When PbSbSe2I in No. 12 is calculated with MGGAC, the calculated band-gap energy is 1.34 eV.

When magnesium scandium sulfide thiospinel (+3% [001] uniaxial strain) is calculated with GGA-PBEsol, the mass density is 2.703 g/cm3, the ⟨dNN⟩ is 2.479 Å, the minimum first-shell distance around Sc is 2.561 Å, the maximum first-shell bond length around scandium is 2.585 Å and the average lateral strain is -1.212 %.

We ran WC on CuFeBr2I2 in No. 1 ((010) in-plane biaxial strain of +2%) and found that its calculated band-gap energy is 0.52 eV.

We ran GGA-PBEsol on Rh3Co13 in No. 35 ((010) in-plane biaxial strain of -2%) and found that its maximum first-shell bond length around rhodium is 2.571 Å and its strain perpendicular to the (010) plane is 1.349 %.

We ran EV93 on Hf5Cr in Cmmm and found that its DOS within ~0.2 eV of EF is 1.177 states/eV per atom.

We ran rVV10 on UO2Cl2 (uranyl dichloride) in No. 166 and found that its lowest zone-center optical phonon frequency (negative if imaginary) is 125.8 1/cm.

We ran rev-vdW-DF2 on WFe2Ni5 in No. 139 and found that its calculated band-gap energy is 0.00 eV.

When LiZn4As3 in No. 166 is calculated with vdW-DF-C09 (remark: doubtful: so small a gap may close between the k-points), the calculated band-gap energy is 0.08 eV.